First-principles data

crystal	symmetry	system	functional	result
Zr2Ag	I4/mmm	indium incorporated on the silver sublattice, In doping level: 20%	PBEsol	a-axis lattice constant 3.087 Å; lattice constant c 12.95 Å; mean dopant-site bond length (CN = 12) 3.061 Å; ΔV_atom/V_atom 0.350 %
MnPt2Ni5	Pmmm	silver incorporated on the nickel sublattice (site 2 of 4), sublattice concentration 1/20	PBEsol	a-axis lattice constant 3.640 Å; b-axis length 3.624 Å; lattice constant c 7.313 Å; mean dopant-site bond length (CN = 12) 2.632 Å; ΔV_atom/V_atom 1.642 %
CaNiAsN	P4/nmm	-	r2SCAN	a-axis lattice constant 3.691 Å; lattice constant c 8.667 Å
Co2VGe2	I4/mmm	-	r2SCAN	a-axis lattice constant 3.711 Å; lattice constant c 10.05 Å; density ρ 7.538 g cm⁻³; mean nearest-neighbour distance 2.390 Å; average distance from Ge to its 5 nearest neighbors 2.297 Å
CrVO4-type aluminium phosphate	-	germanium incorporated on the phosphorus sublattice, sublattice concentration 1/8	r2SCAN	a-axis lattice constant 5.135 Å; b-axis length 7.630 Å; lattice constant c 5.974 Å; mean dopant-site bond length (CN = 4) 1.730 Å; ΔV_atom/V_atom 0.961 %
iron(III) oxide	R-3c	tellurium incorporated on the iron sublattice, sublattice concentration 1/16	r2SCAN	a-axis lattice constant 5.116 Å; lattice constant c 13.86 Å; mean dopant-site bond length (CN = 6) 1.960 Å; ΔV_atom/V_atom 21.18 %
MgAlNO	Pca21	gallium incorporated on the aluminum sublattice, Ga doping level: 6.25%	HSE06	a-axis lattice constant 5.528 Å; b-axis length 6.357 Å; lattice constant c 5.065 Å; mean dopant-site bond length (CN = 4) 1.925 Å; ΔV_atom/V_atom 0.321 %
GeSi6C	Amm2	Bi substituting for Ge, 1 in 4	r2SCAN	a-axis lattice constant 3.714 Å; b-axis length 7.472 Å; lattice constant c 10.44 Å; mean dopant-site bond length (CN = 4) 2.561 Å; ΔV_atom/V_atom 2.272 %
BaSc2Te4	Cmcm	cadmium incorporated on the scandium sublattice, sublattice concentration 1/8	r2SCAN	a-axis lattice constant 4.384 Å; b-axis length 14.10 Å; lattice constant c 14.79 Å; mean dopant-site bond length (CN = 6) 3.060 Å; ΔV_atom/V_atom 0.596 %
Fe3As	P63/mmc	-	PBEsol	a-axis lattice constant 5.008 Å; lattice constant c 4.213 Å; density ρ 8.801 g cm⁻³; mean nearest-neighbour distance 2.490 Å; minimum atomic pair distance r_min 2.486 Å
YSc3As4	Cmmm	-	r2SCAN	a-axis lattice constant 7.880 Å; b-axis length 11.15 Å; lattice constant c 3.943 Å; density ρ 5.019 g cm⁻³; mean nearest-neighbour distance 2.759 Å; average distance from As to its 6 nearest neighbors 2.788 Å
InAl5N5As	P3m1	Sn substituting for In, 1 in 4	PBEsol	a-axis lattice constant 3.266 Å; lattice constant c 16.66 Å; mean dopant-site bond length (CN = 4) 2.336 Å; ΔV_atom/V_atom 0.232 %